Computed values

CaMgSn₂O₆ (space group Imm2) by r2SCAN -> maximum zone-centre vibrational frequency of the computational cell 748.8 cm⁻¹